{"compound": "LiMn2Ti3O8", "space_group": "No. 166", "method": "DFT-r2SCAN", "formation enthalpy [eV per atom]": -2.82}